Simulation summary

1. zinc-blende GaAs (F-43m), Nb-for-Ga substitution, neutral charge state, spin moment 2 μ_B, defect density 1×10²⁰ cm⁻³: r²SCAN + T-matrix and Boltzmann transport (remark: this method missed its lab check; leaves out scattering by the defect's spin or reorientation) κ_lat at room temperature with the defects modeled as pure mass disorder 40.3 W/(m K), κ_lat at room temperature with the defect modeled as a pure force-constant perturbation 32.3 W/(m K)
2. 3C-SiC, Ba-for-Si substitution, charge state +2, 4 unpaired electrons, free-carrier scattering neglected, defect concentration 1 × 10²⁰ cm⁻³: HSE06 (partly with r²SCAN force constants) + T-matrix and Boltzmann transport (remark: the same calculation in r2SCAN missed its lab check on dopants that give free carriers; leaves out scattering by the defect's spin or reorientation; may not be converged in the phonon mesh) κ_lat at room temperature with the defects modeled as pure mass disorder 202 W/(m K)
3. sapphire (Al2O3), Co-for-Al substitution, orientation-averaged, defect charge -1, spin moment 3 μ_B, concentration 1·10²⁰ cm⁻³, neglecting scattering by free electrons and holes: PBEsol (partly with r²SCAN force constants) + T-matrix and Boltzmann transport (remark: the same calculation in r2SCAN missed its lab check on dopants that give free carriers; leaves out scattering by the defect's spin or reorientation) κ_lat at room temperature with the defects modeled as pure mass disorder 33.3 W/(m K)
4. cubic BAs (F-43m), Co-for-B substitution, charge state -1, 3 unpaired electrons, free-carrier scattering neglected: PBEsol (partly with r²SCAN force constants) + T-matrix and Boltzmann transport (remark: the same calculation in r2SCAN missed its lab check on dopants that give free carriers; leaves out scattering by the defect's spin or reorientation; from a small supercell, whose images affect the defect strongly) lattice thermal conductivity (LTC) with 1 × 10^17 defects/cm^3 at room temperature 1230 W/(m K), phonon heat conductivity for 1 × 10¹⁸ defects per cubic centimetre at room temperature 1070 W/(m K), lattice thermal conductivity (LTC) with 1 × 10^19 defects/cm^3 at room temperature 535 W/(m K), lattice thermal conductivity (LTC) with 1 × 10^20 defects/cm^3 at room temperature 162 W/(m K), lattice thermal conductivity (LTC) with 1 × 10^21 defects/cm^3 at room temperature 56.0 W/(m K)